Formula & Symmetry & Functional & Volume [A^3/atom] \\
\hline
NO3I & P21, monoclinic & r2SCAN+D4 & 18.1 \\